DFT results

Within r2SCAN molecular dynamics, the recoil ejection of Si2HCl3 from the surface of clean Si(100)-p(2×2) buckled-dimer surface after addition of 6.8 HCl per nm² (recoil: 23.22 eV to whole Si2HCl3, direction: outward normal, Si-Si bonds to surface: 2, depth of group's Si below highest atom: 3.16 Å, cell: 1.18 nm², temperature: 0 K, one trajectory) is found to have a magnetic moment within the Si2HCl3's atomic spheres (at 9.87 fs) of 0.00 μB, a magnetic moment within the Si2HCl3's atomic spheres (at 20.24 fs) of 0.00 μB, a magnetic moment within the Si2HCl3's atomic spheres (at 30.69 fs) of 0.00 μB, a magnetic moment within the Si2HCl3's atomic spheres (at 41.23 fs) of 0.00 μB, a magnetic moment within the Si2HCl3's atomic spheres (at 51.91 fs) of 0.00 μB and a magnetic moment within the Si2HCl3's atomic spheres (at 64.59 fs) of 0.00 μB.